Mg4Pd9AuP4 (space group Cm, No. 8), two widely spaced dopants by PET-MAD-S 1.6 (machine-learned potential) => energy change ΔE on forming the pair from isolated defects 0.625 eV
CoSi31 (space group R3, No. 146), near configuration by PBEsol (remark: doubtful) => energy change ΔE on forming the pair from isolated defects 0.926 eV
Ta11TiAl3C9 (space group Cm), close pair by r²SCAN (remark: doubtful: the reference from which the result counts may be unsound) => energy change ΔE on forming the pair from isolated defects 0.399 eV
Ta7GeCo4 (space group Imma), far pair by r2SCAN+SOC => energy change ΔE on forming the pair from isolated defects -0.001 eV
Mn6Co2Al7Ge (space group I4mm, No. 107), intermediate pair configuration by r2SCAN+rVV10 (remark: doubtful: it includes the strain energy of another functional's geometry) => energy change ΔE on forming the pair from isolated defects 0.090 eV
ordered Ge4RuAs0.5P3.5 (space group P1, No. 1), two widely spaced dopants by HISS (remark: doubtful: it includes the strain energy of another functional's geometry) => energy change ΔE on forming the pair from isolated defects 0.002 eV
ordered Sr1.5Ca7.5BiTe8 (space group C2/m, No. 12), intermediate pair configuration by r²SCAN (remark: doubtful: the cells may be in different spin or electronic states, so their differences needn't come from the stated change) => energy change ΔE on forming the pair from isolated defects -0.209 eV
Ba4BO7 (space group P1), close pair by mBEEF (remark: doubtful: it includes the strain energy of another functional's geometry) => energy change ΔE on forming the pair from isolated defects 4.939 eV